r2SCAN+rVV10 gives WOCl4 adsorbed on the clean Mo(110) surface (non-dissociative adsorption, θ = 0.89 nm⁻²) (remark: partly dissociated, with a bond stretched by over 18%; at best metastable, as a reacted form is lower in r2SCAN+rVV10) a net Bader charge of the adsorbate of -2.33 e and an adsorption-induced work function change of 0.46 eV.

r2SCAN+rVV10 predicts that CO2/GaAs(110), clean surface (non-dissociative adsorption, θ = 0.74 nm⁻²) has a net Bader charge of the adsorbate of -0.05 e and an adsorption-induced change in vacuum level, ΔE_vac of -0.10 eV.